Simulation summary

LaAg2Al2 [P4/nmm], (100) surface, 6.6 Å film by GAM (remark: doubtful: it includes the strain energy of another functional's geometry) → surface energy per unit area 1.12 J/m2
YRhPt [Imma], neutral Y-site vacancy, 36-atom cell, chemical potentials of the pure elements by HSE (remark: doubtful: it includes the strain energy of another functional's geometry) → formation energy 2.10 eV